Simulation summary

According to r2SCAN ΔSCF on r2SCAN+rVV10 geometries, an O atom (in C4H10AlO4; bonded to C and Al; accepting an H bond from O) of the adsorbed product of the step O-AlMe(OiPr)* + O3 → O-AlMe(OCMe2-OOOH)* (earlier: AlMe2(OiPr) monomer binds at O-H and loses Me as CH4) on α-cristobalite SiO2(101) surface with 4.9 single silanol groups per nm² (surface coverage 0.61 nm⁻²) (remark: not checked against measurements; the product may have lower forms) has an O 1s BE shift (ref. O bound to C and Al in DMAI vapor) of 0.23 eV, an initial-state part of the O 1s shift (relative to O bonded to C and Al in gaseous AlMe2(OiPr)) of 0.85 eV and a final-state (screening) part of the O 1s shift (relative to O bonded to C and Al in gaseous AlMe2(OiPr)) of -0.62 eV.
According to r2SCAN+rVV10//rev-vdW-DF2, the dissociation of adsorbed CH2CH into adsorbed CH2 and CH on Si-terminated ZrSi2(021) (lattice parameters c < a < b) (remark: not checked against measurements) has a ΔE_r (each adsorbed species calculated separately) of -0.27 eV.